DFT results

## Er2Cu2O5 [Pna21]
r²SCAN and HSE06 results
stiffness matrix element C44: 52.7 GPa
stiffness matrix element C55: 76.0 GPa
stiffness matrix element C66: 35.4 GPa

## Ba2GeP2 [P21/c], mobile electrons
HSE06 + spin-orbit coupling results
Seebeck coefficient at 900 K and a carrier concentration of 1e+18 cm⁻³: -520 μV K⁻¹
Seebeck coefficient at 900 K and a carrier concentration of 1e+19 cm⁻³: -451 μV K⁻¹
Seebeck coefficient at 900 K and a carrier concentration of 1e+20 cm⁻³: -258 μV K⁻¹
Seebeck coefficient at 900 K and a carrier concentration of 1e+21 cm⁻³: -81 μV K⁻¹

## V2GaC [P63/mmc], at 600 kelvin
r²SCAN results
phonon frequency below which 50% of the heat is carried: 144 1/cm
phonon frequency below which 90% of the heat is carried: 268 1/cm

## KCu2TaSe4 [Ama2]
r²SCAN+rVV10 and r²SCAN results
effective e33 along the optimum direction: 0.31 C/m2
hydrostatic charge coefficient dh (absolute value): 1.7 pC/N
maximum longitudinal piezoelectric voltage coefficient: 132 mV m/N

## ilmenite-type TlSbO3, p-type carriers
r²SCAN + spin-orbit coupling results
(S²σ/τ)_max at T = 300 K: 6.3 ×10¹⁰ W/(m K² s)
(S²σ/τ)_max at T = 600 K: 21 ×10¹⁰ W/(m K² s)
(S²σ/τ)_max at T = 900 K: 37 ×10¹⁰ W/(m K² s)

## PbAl2Si2O8 [C2/c]
r²SCAN results
band center of the strongest IR absorption: 925 1/cm
integrated IR intensity (strongest peak): 1343 km/mol
combined IR intensity of all vibrational modes: 9529 km/mol
max. polar LO freq.: 1151 1/cm

## BiInF6 [R-3], p-type carriers
r²SCAN + spin-orbit coupling results
Seebeck coefficient at 300 K and a carrier concentration of 1e+18 cm⁻³: 694 μV K⁻¹
Seebeck coefficient at 300 K and a carrier concentration of 1e+19 cm⁻³: 496 μV K⁻¹
Seebeck coefficient at 300 K and a carrier concentration of 1e+20 cm⁻³: 300 μV K⁻¹
Seebeck coefficient at 300 K and a carrier concentration of 1e+21 cm⁻³: 122 μV K⁻¹

## SrPd3Ag2 [P6/mmm]
r²SCAN results
plasma frequency along the a axis: 4.1 eV
ωp (E ∥ c): 4.8 eV